Compound & Space group & Functional & Remark & Energy of mixing from BaPtGaSnGe and BaPtGaPbGe in the Aem2 structure [meV/atom] \\
\hline
Ba2Pt2Ga2SnPbGe2 & C2 & LAK & doubtful: it includes the strain energy of another functional's geometry & 4.668 \\